## MoHfN in P4/nmm
DFT (PBEsol) results
wavenumber of the lowest-lying optical phonon at the Brillouin zone centre (negative if imaginary): 123.0 1/cm

## Ti3Si in I4/mmm
HSE06 hybrid DFT results
wavenumber of the lowest-lying optical phonon at the Brillouin zone centre (negative if imaginary): 197.0 1/cm

## NiFeMn2 in Pmm2, at 6 GPa
HSE06 hybrid DFT results
wavenumber of the lowest-lying optical phonon at the Brillouin zone centre (negative if imaginary): 151.4 1/cm

## hafnium digermanide in Cmcm, +2% uniaxial strain along [001]
DFT (PBEsol) results
wavenumber of the lowest-lying optical phonon at the Brillouin zone centre (negative if imaginary): 69.78 1/cm

## Sn3Si2Ge in Imm2, -1% biaxial strain in the (001) plane
HSE06 hybrid DFT results
wavenumber of the lowest-lying optical phonon at the Brillouin zone centre (negative if imaginary): 64.66 1/cm

## PbIn4P4Se in R3m, on the lattice of CdIn4P4Se
HSE06 hybrid DFT results
wavenumber of the lowest-lying optical phonon at the Brillouin zone centre (negative if imaginary): -34.69 1/cm

## Al5In2As4Sb3 in R3m, on the lattice of Ga2Al5As4Sb3
DFT (PBEsol) results
wavenumber of the lowest-lying optical phonon at the Brillouin zone centre (negative if imaginary): 21.43 1/cm

## BaNa2S2 in I4/mmm
BEEF-vdW results
wavenumber of the lowest-lying optical phonon at the Brillouin zone centre (negative if imaginary): 24.46 1/cm

## Y2GeO5 in Cmc21, -1% biaxial strain in the (001) plane
DFT (PBEsol) results
wavenumber of the lowest-lying optical phonon at the Brillouin zone centre (negative if imaginary): 86.09 1/cm
mean electronic dielectric constant ε_∞: 4.138
static refractive index n(0) averaged over directions: 2.034
experiment: unstrained Y2GeO5 (phase not stated): refractive index = 1.848

## Pd2Cu2InSn in I4mm
HSE06 hybrid DFT results
wavenumber of the lowest-lying optical phonon at the Brillouin zone centre (negative if imaginary): 66.87 1/cm

## MgSnO3 in Cmcm
r2SCAN meta-GGA results
wavenumber of the lowest-lying optical phonon at the Brillouin zone centre (negative if imaginary): -80.22 1/cm

## Li5Cl4F in R-3m
r2SCAN meta-GGA results
wavenumber of the lowest-lying optical phonon at the Brillouin zone centre (negative if imaginary): -127.7 1/cm

## GaScMg3O6 in R3m
r2SCAN meta-GGA results
wavenumber of the lowest-lying optical phonon at the Brillouin zone centre (negative if imaginary): 78.93 1/cm
mean electronic dielectric constant ε_∞: 3.329
static refractive index n(0) averaged over directions: 1.825
optical birefringence (extraordinary minus ordinary): -0.060

## Sn4MgSe5 in R-3m, -1% biaxial strain in the (0001) plane
PET-OMat-S (machine-learned potential) results
wavenumber of the lowest-lying optical phonon at the Brillouin zone centre (negative if imaginary): 32.73 1/cm

## ordered Sn0.75Ge0.25O2 in P-4m2
DFT (PBEsol) results
wavenumber of the lowest-lying optical phonon at the Brillouin zone centre (negative if imaginary): 52.11 1/cm
average lattice thermal conductivity at 300 K: 6.962 W/m-K
lattice contribution to the thermal conductivity normal to the c axis at 300 K: 8.037 W/m-K
c-axis phonon thermal conductivity κ_ph at T = 300 K: 4.813 W/m-K
average κ_L at 300 K (isotopically pure): 7.023 W/m-K

## ordered TaSnS3.5Se0.5 in P3m1
rVV10 results
wavenumber of the lowest-lying optical phonon at the Brillouin zone centre (negative if imaginary): 17.73 1/cm

## InMn in P6/mmm
SevenNet-0 (machine-learned potential) results
wavenumber of the lowest-lying optical phonon at the Brillouin zone centre (negative if imaginary): 43.56 1/cm

## GaCuAg2F6 in C2/m
r2SCAN meta-GGA results
wavenumber of the lowest-lying optical phonon at the Brillouin zone centre (negative if imaginary): 24.55 1/cm
mean electronic dielectric constant ε_∞: 3.486
static refractive index n(0) averaged over directions: 1.867

## TiSe2 in Fd-3m, on the lattice of TiS2
HSE06 hybrid DFT results
wavenumber of the lowest-lying optical phonon at the Brillouin zone centre (negative if imaginary): 69.73 1/cm

## Cu3K3P2 in R-3m, at 4 GPa
HSE06 hybrid DFT results
wavenumber of the lowest-lying optical phonon at the Brillouin zone centre (negative if imaginary): 100.6 1/cm

## LiSnSb in P3m1
rev-vdW-DF2 results
wavenumber of the lowest-lying optical phonon at the Brillouin zone centre (negative if imaginary): 137.0 1/cm

## SnRb2H6 in P-3m1, on the lattice of K2SnH6
DFT (PBEsol) results
wavenumber of the lowest-lying optical phonon at the Brillouin zone centre (negative if imaginary): 88.02 1/cm

## InCaSr2N in P4/mmm
WC results
wavenumber of the lowest-lying optical phonon at the Brillouin zone centre (negative if imaginary): 74.80 1/cm

## AgIn in P63/mmc
MACE-MPA-0 (machine-learned potential) results
wavenumber of the lowest-lying optical phonon at the Brillouin zone centre (negative if imaginary): 72.80 1/cm

## CuIrTi in Cmcm, at 5 GPa
r2SCAN meta-GGA results
wavenumber of the lowest-lying optical phonon at the Brillouin zone centre (negative if imaginary): 10.48 1/cm

## ordered Mg0.5Zn0.5O in R-3m
LDA+U results
wavenumber of the lowest-lying optical phonon at the Brillouin zone centre (negative if imaginary): 180.2 1/cm
mean electronic dielectric constant ε_∞: 3.715
static refractive index n(0) averaged over directions: 1.927
optical birefringence (extraordinary minus ordinary): -0.020

## A15 PtV3, +0.75% uniaxial strain along [110]
r2SCAN meta-GGA results
wavenumber of the lowest-lying optical phonon at the Brillouin zone centre (negative if imaginary): 90.89 1/cm

## NbPS in Immm
optB88-vdW results
wavenumber of the lowest-lying optical phonon at the Brillouin zone centre (negative if imaginary): 102.0 1/cm

## MgRuGa in Pmmm
DFT (PBEsol) results
wavenumber of the lowest-lying optical phonon at the Brillouin zone centre (negative if imaginary): 143.5 1/cm

## Ni4SnZr in F-43m, at 2.5 GPa
r2SCAN meta-GGA results
wavenumber of the lowest-lying optical phonon at the Brillouin zone centre (negative if imaginary): 60.64 1/cm

## ordered In0.8Al0.2P0.4As0.6 in R3m
PET-OMat-S (machine-learned potential) results
wavenumber of the lowest-lying optical phonon at the Brillouin zone centre (negative if imaginary): 33.70 1/cm
average lattice thermal conductivity at 300 K: 19.12 W/m-K
lattice contribution to the thermal conductivity normal to the c axis at 300 K: 21.81 W/m-K
c-axis phonon thermal conductivity κ_ph at T = 300 K: 13.76 W/m-K
average κ_L at 300 K (isotopically pure): 19.16 W/m-K

## InAl4As2Sb3 in Cm
PET-OMAD-S+D3(BJ) (machine-learned potential) results
wavenumber of the lowest-lying optical phonon at the Brillouin zone centre (negative if imaginary): 38.34 1/cm